DFT results

crystal; system; theory; remark; result
the reaction Hacac* → acac* + H* on Al-terminated θ-CuAl2(001); Hacac: acetylacetone (enol), acac: acetylacetonate; optB88-vdW//rev-vdW-DF2; the same calculation in rev-vdW-DF2 missed its lab check; "transition-state energy relative to the adsorbed reactant 0.26 eV; TS energy vs. gas-phase reactant -1.91 eV"
reaction Ru(EtCp)* → Ru(cyclo[C(CH2CH3)CCHCHCH])* + H* on Ru(10-15); -; rev-vdW-DF2; "this method missed its lab check; the barrier may be far too high, as the path may not begin at the reactant's lowest pose"; transition-state energy relative to the adsorbed reactant 1.07 eV
reaction SiH3SiH2SiH2* → SiH3SiH2* + SiH2* on Si/Ti-terminated C54-TiSi2(131) (axes a < b < c); -; optB88-vdW//rev-vdW-DF2; "the same calculation in rev-vdW-DF2 missed its lab check; a bond is so stretched that an adsorbate may be little more than its pieces; the barrier may be too low, as DFT didn't follow the whole path"; transition-state energy relative to the adsorbed reactant 0.59 eV
SiHOC(CH3)(CHC(CH3)(O))* → SiOC(CH3)(CHC(CH3)(O))* + H* on Rh(211); -; optB88-vdW//rev-vdW-DF2; "the same calculation in rev-vdW-DF2 missed its lab check; a bond is so stretched that an adsorbate may be little more than its pieces"; transition-state energy relative to the adsorbed reactant 0.00 eV
the reaction CCHNC* → CHC* + CN* on Ni(111); -; r2SCAN+rVV10//rev-vdW-DF2; the same calculation in rev-vdW-DF2 missed its lab check; transition-state energy relative to the adsorbed reactant 0.94 eV
the reaction CH3C* → CH3* + C* on Co/Si-terminated CoSi(100); -; RPBE//rev-vdW-DF2; -; transition-state energy relative to the adsorbed reactant 2.17 eV
the reaction CH3CH2CH2CH* → CH3CH2CH2C* + H* on Ru/Si-terminated CsCl-type RuSi(110); -; rev-vdW-DF2; this method missed its lab check; transition-state energy relative to the adsorbed reactant 0.17 eV
the reaction Mo(CH2CHCH2)Cp(CO)2* → Mo(cyclo[CCHCHCHCH])(CH2CHCH2)(CO)2* + H* on Mo(110); -; r2SCAN+rVV10//rev-vdW-DF2; "the same calculation in rev-vdW-DF2 missed its lab check; it probably has a faster way to split"; "transition-state energy relative to the adsorbed reactant 1.10 eV; TS energy vs. gas-phase reactant -4.65 eV"